First-principles data

Calculations on Pd randomly substituted for Mo in cubic molybdenum (Mo) [Im-3m] (concentration of 12.0 per 100 host sites) with DFT-PBEsol yield a typical Pd–Pd nearest-neighbor distance of 2.95 Å, a typical separation of Pd from its nearest Mo neighbour of 2.71 Å and a typical Mo–Mo nearest-neighbor distance of 2.64 Å.